We ran r2SCAN+rVV10 on BaIn2P2 [P6_3/mmc] and found that its density is 5.14 g/cm³, its energy above competing phases is 6 meV/atom and its cohesive energy is 3.69 eV/atom.